When an O atom (bonded to 2 In and 1 Ga; 2.91 Å from the defect) at an O vacancy holding two H (charge +2; as one H on metal and a hydroxyl; the missing O was bonded to 2 In and 1 Ga; nearest metals Ga at 1.8 Å, In at 2.3 Å, In at 2.9 Å, In at 3.7 Å and Ga at 3.7 Å) in non-crystalline In-Ga oxide of metal composition In:Ga = 1:1 is calculated with LAK on r2SCAN geometries (remark: such values missed their lab check; a learned potential made the glass), the quadrupole coupling C_Q of ¹⁷O is 4.66 MHz.
We ran LAK on r2SCAN geometries on an O atom (bonded to 3 In and 1 Zn; 3.45 Å from the defect) at an O vacancy (charge 0; the missing O was bonded to 2 In and 2 Ga; nearest metals In at 1.9 Å, Ga at 2.1 Å, Ga at 2.2 Å, In at 2.4 Å and Zn at 2.9 Å) in amorphous In-Ga-Zn-O (In:Ga:Zn = 2:1:2) (remark: such values missed their lab check; a learned potential made the glass; it may ionize in a larger cell) and found that its quadrupole coupling C_Q of ¹⁷O is 4.14 MHz.
When an O atom (bonded to 2 Ga and 1 Zn; 3.00 Å from the defect) at interstitial H (charge +1; as a hydroxyl; nearest metals Ga at 2.3 Å, Zn at 2.3 Å, Ga at 2.6 Å, Ga at 2.7 Å and Ga at 2.8 Å) in amorphous Ga-Zn oxide (Ga:Zn = 5:1) is calculated with LAK on r2SCAN geometries (remark: such values missed their lab check; a learned potential made the glass; includes a lasting rearrangement of the glass), the quadrupole coupling C_Q of ¹⁷O is 5.37 MHz.
We ran r2SCAN on an O atom (bonded to 2 In and 2 Zn; 2.77 Å from the defect) at interstitial H (charge -1; as a hydroxyl; nearest metals Zn at 2.3 Å, Zn at 2.5 Å, Zn at 2.7 Å, In at 2.7 Å and In at 2.7 Å) in amorphous In-Zn oxide (In:Zn = 1:3) (remark: such values missed their lab check; a learned potential made the glass; it may ionize in a larger cell; metals trap two of the electrons, and in HSE06 such forms are almost never as stable as charge +1; the sign means little, as η is near 1) and found that its quadrupole coupling C_Q of ¹⁷O is 2.88 MHz and its field-gradient asymmetry η is 0.93.
We ran LAK on r2SCAN geometries on an O atom (bonded to 3 Ga; 3.89 Å from the defect) at interstitial H (charge +1; as a hydroxyl; nearest metals Ga at 2.4 Å, Ga at 2.5 Å, Ga at 2.8 Å, Ga at 3.0 Å and Ga at 3.1 Å) in amorphous Ga2O3 (remark: such values missed their lab check; a learned potential made the glass; includes a lasting rearrangement of the glass) and found that its quadrupole coupling C_Q of ¹⁷O is 5.68 MHz.
We ran LAK on r2SCAN geometries on an O atom (bonded to 2 In and 2 Zn; 3.43 Å from the defect) at an O vacancy holding two H (charge +2; as one H on metal and a hydroxyl; the missing O was bonded to 1 In and 2 Zn; nearest metals Zn at 1.9 Å, Zn at 2.0 Å, In at 2.2 Å, Zn at 2.7 Å and Zn at 3.1 Å) in amorphous In-Ga-Zn-O (In:Ga:Zn = 5:1:6) (remark: such values missed their lab check; a learned potential made the glass) and found that its quadrupole coupling C_Q of ¹⁷O is -2.78 MHz.
We ran r2SCAN on an O atom (bonded to 3 In and 1 Zn; 3.41 Å from the defect) at an O vacancy (charge 0; the missing O was bonded to 4 Zn; nearest metals Zn at 1.6 Å, Zn at 1.7 Å, Zn at 1.8 Å, Zn at 2.4 Å and Zn at 3.4 Å) in non-crystalline In-Zn oxide of metal composition In:Zn = 1:2 (remark: such values missed their lab check; a learned potential made the glass) and found that its quadrupole coupling C_Q of ¹⁷O is -1.75 MHz and its field-gradient asymmetry η is 0.78.
When an O atom (bonded to 4 In; 2.81 Å from the defect) at interstitial H (charge -1; as H on metal; nearest metals In at 1.8 Å, In at 2.3 Å, In at 2.5 Å, In at 3.1 Å and In at 3.1 Å) in non-crystalline In-Zn oxide of metal composition In:Zn = 5:1 is calculated with LAK on r2SCAN geometries (remark: such values missed their lab check; a learned potential made the glass; usually not the lowest form at this charge; includes a lasting rearrangement of the glass; the sign means little, as η is near 1), the quadrupole coupling C_Q of ¹⁷O is 2.24 MHz.
We ran r2SCAN on an O atom (bonded to 2 In and 2 Zn; 3.84 Å from the defect) (the higher in coupling of 2 such) at an O vacancy holding two H (charge +2; as one H on metal and a hydroxyl; the missing O was bonded to 3 In; nearest metals In at 1.9 Å, In at 2.3 Å, In at 2.7 Å, Zn at 3.3 Å and Zn at 3.4 Å) in non-crystalline In-Zn oxide of metal composition In:Zn = 1:1 (remark: such values missed their lab check; a learned potential made the glass; includes a lasting rearrangement of the glass) and found that its quadrupole coupling C_Q of ¹⁷O is 2.93 MHz and its field-gradient asymmetry η is 0.60.
When an O atom (bonded to 1 Ga and 3 Zn; 3.79 Å from the defect) at an O vacancy (charge +2; the missing O was bonded to 4 Zn; nearest metals Zn at 1.9 Å, Zn at 2.0 Å, Zn at 2.3 Å, Zn at 2.4 Å and Ga at 2.9 Å) in non-crystalline Ga-Zn oxide of metal composition Ga:Zn = 1:5 is calculated with HSE06 on r2SCAN geometries (remark: such values missed their lab check; a learned potential made the glass), the quadrupole coupling C_Q of ¹⁷O is -2.78 MHz.
We ran LAK on r2SCAN geometries on an O atom (bonded to 2 In and 1 Zn; 2.79 Å from the defect) at an O vacancy holding two H (charge 0; as two H on metals; the missing O was bonded to 3 In and 1 Zn; nearest metals In at 2.1 Å, In at 2.1 Å, Zn at 2.3 Å, In at 2.5 Å and Zn at 2.9 Å) in amorphous In-Ga-Zn-O (In:Ga:Zn = 3:1:1) (remark: such values missed their lab check; a learned potential made the glass) and found that its quadrupole coupling C_Q of ¹⁷O is 4.28 MHz.
When an O atom (bonded to 3 In and 1 Zn; 2.70 Å from the defect) at an O vacancy holding one H (charge -1; as H on metal; the missing O was bonded to 4 In; nearest metals In at 1.7 Å, In at 1.8 Å, In at 2.2 Å, In at 2.4 Å and Zn at 3.2 Å) in amorphous In-Ga-Zn-O (In:Ga:Zn = 5:1:3) is calculated with HSE06 on r2SCAN geometries (remark: such values missed their lab check; a learned potential made the glass; it may ionize in a larger cell; metals trap two of the electrons, and in HSE06 such forms are almost never as stable as charge +1; the sign means little, as η is near 1), the quadrupole coupling C_Q of ¹⁷O is -3.67 MHz.
When an O atom (bonded to 3 Ga; 3.23 Å from the defect) at an O vacancy (charge +2; the missing O was bonded to 3 Ga; nearest metals Ga at 2.1 Å, Ga at 2.5 Å, Ga at 2.8 Å, Ga at 3.1 Å and Ga at 3.2 Å) in non-crystalline In-Ga oxide of metal composition In:Ga = 1:5 is calculated with LAK on r2SCAN geometries (remark: such values missed their lab check; a learned potential made the glass), the quadrupole coupling C_Q of ¹⁷O is 4.73 MHz.
When an O atom (bonded to 2 Ga and 1 Zn; 3.23 Å from the defect) at interstitial H (charge -1; as H on metal; nearest metals Ga at 1.6 Å, Ga at 2.5 Å, Zn at 2.6 Å, Ga at 2.9 Å and Ga at 3.1 Å) in non-crystalline Ga-Zn oxide of metal composition Ga:Zn = 2:1 is calculated with LAK on r2SCAN geometries (remark: such values missed their lab check; a learned potential made the glass; usually not the lowest form at this charge), the quadrupole coupling C_Q of ¹⁷O is -2.12 MHz.
When an O atom (bonded to 1 In and 2 Ga; 2.95 Å from the defect) at an O vacancy holding one H (charge +1; as H on metal; the missing O was bonded to 1 In, 1 Ga and 1 Zn; nearest metals Ga at 1.9 Å, Zn at 1.9 Å, In at 2.2 Å, Ga at 3.5 Å and Ga at 3.5 Å) in amorphous InGaZnO4 (cooled at 3 K/ps) is calculated with r2SCAN (remark: such values missed their lab check; a learned potential made the glass), the quadrupole coupling C_Q of ¹⁷O is 5.66 MHz and the field-gradient asymmetry η is 0.59.
When an O atom (bonded to 3 Ga; 3.14 Å from the defect) at an O vacancy holding one H (charge -1; as H on metal; the missing O was bonded to 2 In and 2 Ga; nearest metals In at 1.8 Å, Ga at 2.0 Å, In at 2.1 Å, Ga at 2.5 Å and Ga at 3.7 Å) in non-crystalline In-Ga oxide of metal composition In:Ga = 1:2 is calculated with HSE06 on r2SCAN geometries (remark: such values missed their lab check; a learned potential made the glass; metals trap two of the electrons, and in HSE06 such forms are almost never as stable as charge +1), the quadrupole coupling C_Q of ¹⁷O is 6.61 MHz.
When an O atom (bonded to 3 In; 3.73 Å from the defect) at an O vacancy (charge +2; the missing O was bonded to 3 In and 1 Ga; nearest metals Ga at 2.0 Å, In at 2.3 Å, In at 2.4 Å, In at 2.9 Å and In at 3.5 Å) in amorphous In-Ga-Zn-O (In:Ga:Zn = 10:1:1) is calculated with LAK on r2SCAN geometries (remark: such values missed their lab check; a learned potential made the glass; includes a lasting rearrangement of the glass), the quadrupole coupling C_Q of ¹⁷O is 4.80 MHz.
We ran LAK on r2SCAN geometries on an O atom (bonded to 1 Ga and 2 Zn at 1.80 to 1.95 Å) in amorphous In-Ga-Zn-O (In:Ga:Zn = 1:3:6) (defect-free, melt-quenched sample 8) (remark: such values missed their lab check; a learned potential made the glass; the sign means little, as η is near 1) and found that its quadrupole coupling C_Q of ¹⁷O is -2.92 MHz.
When an O atom (of a hydroxyl; neighbours Zn at 2.03 Å (which has 4 O), Zn at 2.04 Å (4 O), Zn at 2.14 Å (4 O); H at 0.985 Å; 0.98 Å from the defect) at interstitial H (charge -1; as a hydroxyl; nearest metals Zn at 2.5 Å, Zn at 2.5 Å, Zn at 2.5 Å, Zn at 2.8 Å and Ga at 3.2 Å) in amorphous In-Ga-Zn-O (In:Ga:Zn = 1:1:4) is calculated with LAK on r2SCAN geometries (remark: such values missed their lab check; a learned potential made the glass; it may ionize in a larger cell; metals trap two of the electrons, and in HSE06 such forms are almost never as stable as charge +1), the quadrupole coupling C_Q of ¹⁷O is -5.26 MHz and the field-gradient asymmetry η is 0.23.
When an O atom (bonded to 1 In and 2 Ga; 2.61 Å from the defect) at an O vacancy holding one H (charge -1; as H on metal; the missing O was bonded to 1 In, 2 Ga and 1 Zn; nearest metals Zn at 1.6 Å, Ga at 2.0 Å, Ga at 2.1 Å, In at 2.5 Å and Ga at 2.9 Å) in amorphous In-Ga-Zn-O (In:Ga:Zn = 2:3:1) is calculated with HSE06 on r2SCAN geometries (remark: such values missed their lab check; a learned potential made the glass; it may ionize in a larger cell; metals trap two of the electrons, and in HSE06 such forms are almost never as stable as charge +1), the quadrupole coupling C_Q of ¹⁷O is 5.58 MHz.
We ran r2SCAN on an O atom (bonded to 1 In and 3 Ga; 3.13 Å from the defect) at interstitial H (charge +1; as a hydroxyl; nearest metals Ga at 2.4 Å, Ga at 2.5 Å, Ga at 2.5 Å, Zn at 2.6 Å and In at 3.1 Å) in amorphous In-Ga-Zn oxide (In:Ga:Zn = 1:3:2) (remark: such values missed their lab check; a learned potential made the glass; the sign means little, as η is near 1) and found that its quadrupole coupling C_Q of ¹⁷O is -2.06 MHz and its field-gradient asymmetry η is 0.90.
We ran LAK on r2SCAN geometries on an O atom (bonded to 1 In and 2 Ga at 1.83 to 2.23 Å) in amorphous In-Ga-Zn-O (In:Ga:Zn = 1:4:1) (defect-free, melt-quenched sample 8) (remark: such values missed their lab check; a learned potential made the glass) and found that its quadrupole coupling C_Q of ¹⁷O is 5.20 MHz.
When an O atom (bonded to 3 In at 2.10 to 2.23 Å) in amorphous In-Ga-Zn-O (In:Ga:Zn = 2:1:3) (defect-free, melt-quenched sample 3) is calculated with LAK on r2SCAN geometries (remark: such values missed their lab check; a learned potential made the glass), the quadrupole coupling C_Q of ¹⁷O is 2.10 MHz.
We ran HSE06 on r2SCAN geometries on an O atom (bonded to 2 Ga and 1 Zn; 3.45 Å from the defect) at an O vacancy with one H 4.0 Å away (charge -1; as H on metal; the missing O was bonded to 1 Ga and 2 Zn; the metals nearest to the vacant site are Zn at 1.4 Å, Zn at 1.7 Å, Ga at 2.1 Å, Ga at 3.1 Å and Zn at 3.2 Å) in non-crystalline Ga-Zn oxide of metal composition Ga:Zn = 1:2 (remark: such values missed their lab check; a learned potential made the glass; metals trap two of the electrons, and in HSE06 such forms are almost never as stable as charge +1) and found that its quadrupole coupling C_Q of ¹⁷O is 5.56 MHz.
We ran LAK on r2SCAN geometries on an O atom (bonded to 2 Ga and 2 Zn; 3.92 Å from the defect) at interstitial H (charge -1; as a hydroxyl; nearest metals Zn at 2.4 Å, Zn at 2.4 Å, Zn at 2.6 Å, Zn at 2.7 Å and Zn at 3.2 Å) in non-crystalline Ga-Zn oxide of metal composition Ga:Zn = 1:1 (remark: such values missed their lab check; a learned potential made the glass; metals trap two of the electrons; includes a lasting rearrangement of the glass) and found that its quadrupole coupling C_Q of ¹⁷O is -2.40 MHz.
When an O atom (bonded to 1 Ga and 3 Zn; 3.01 Å from the defect) at an O vacancy with one H 2.4 Å away (charge -1; as H on metal; the missing O was bonded to 1 In, 1 Ga and 2 Zn; the metals nearest to the vacant site are In at 1.7 Å, In at 1.9 Å, Ga at 2.5 Å, In at 2.5 Å and In at 3.4 Å) in amorphous In-Ga-Zn oxide (In:Ga:Zn = 3:2:1) is calculated with r2SCAN (remark: such values missed their lab check; a learned potential made the glass; it may ionize in a larger cell; metals trap two of the electrons, and in HSE06 such forms are almost never as stable as charge +1), the quadrupole coupling C_Q of ¹⁷O is -2.56 MHz and the field-gradient asymmetry η is 0.74.
We ran LAK on r2SCAN geometries on an O atom (bonded to 2 In and 2 Zn; 3.55 Å from the defect) at an O vacancy (charge 0; the missing O was bonded to 3 In; nearest metals In at 1.7 Å, In at 2.1 Å, In at 3.4 Å, In at 3.6 Å and In at 3.8 Å) in amorphous In-Zn oxide (In:Zn = 2:1) (remark: such values missed their lab check; a learned potential made the glass; it may ionize in a larger cell; the sign means little, as η is near 1) and found that its quadrupole coupling C_Q of ¹⁷O is 3.29 MHz.
We ran HSE06 on r2SCAN geometries on an O atom (bonded to 2 In and 1 Ga; 3.12 Å from the defect) at an O vacancy (charge 0; the missing O was bonded to 2 In and 1 Ga; nearest metals In at 1.6 Å, Ga at 1.6 Å, In at 2.3 Å, In at 3.2 Å and Ga at 3.5 Å) in non-crystalline In-Ga oxide of metal composition In:Ga = 3:1 (remark: such values missed their lab check; a learned potential made the glass) and found that its quadrupole coupling C_Q of ¹⁷O is 3.43 MHz.
When an O atom (bonded to 2 In and 1 Ga; 2.65 Å from the defect) at an O vacancy (charge +2; the missing O was bonded to 1 In and 2 Ga; nearest metals Ga at 2.1 Å, In at 2.2 Å, Ga at 2.6 Å, Ga at 2.8 Å and In at 3.6 Å) in non-crystalline In-Ga oxide of metal composition In:Ga = 2:1 is calculated with r2SCAN (remark: such values missed their lab check; a learned potential made the glass; includes a lasting rearrangement of the glass; the sign means little, as η is near 1), the quadrupole coupling C_Q of ¹⁷O is -4.82 MHz and the field-gradient asymmetry η is 0.95.
We ran HSE06 on r2SCAN geometries on an O atom (bonded to 1 In, 1 Ga and 1 Zn; 3.71 Å from the defect) at interstitial H (charge -1; as a hydroxyl; nearest metals Ga at 2.3 Å, Zn at 2.5 Å, Ga at 2.5 Å, Ga at 2.8 Å and Zn at 3.0 Å) in amorphous In-Ga-Zn oxide (In:Ga:Zn = 1:1:2) (remark: such values missed their lab check; a learned potential made the glass; metals trap two of the electrons, and in HSE06 such forms are almost never as stable as charge +1; includes a lasting rearrangement of the glass; the sign means little, as η is near 1) and found that its quadrupole coupling C_Q of ¹⁷O is 5.89 MHz.
When an O atom (bonded to 1 In and 2 Ga at 1.86 to 2.25 Å) in amorphous In-Ga-Zn oxide (In:Ga:Zn = 1:2:1) (defect-free, quenched sample 7) is calculated with r2SCAN with semicore states (remark: such values missed their lab check; a learned potential made the glass), the quadrupole coupling C_Q of ¹⁷O is 5.67 MHz.
When an O atom (bonded to 1 In, 1 Ga and 1 Zn; 2.73 Å from the defect) at an O vacancy (charge 0; the missing O was bonded to 3 In and 1 Ga; nearest metals In at 1.9 Å, In at 2.1 Å, In at 2.3 Å, Ga at 2.9 Å and Zn at 3.3 Å) in amorphous In-Ga-Zn-O (In:Ga:Zn = 3:1:2) is calculated with r2SCAN (remark: such values missed their lab check; a learned potential made the glass), the quadrupole coupling C_Q of ¹⁷O is 4.20 MHz and the field-gradient asymmetry η is 0.35.